Pb2LuSbO6 (C2/c) by r²SCAN => cell volume per atom 14.1 Å³/atom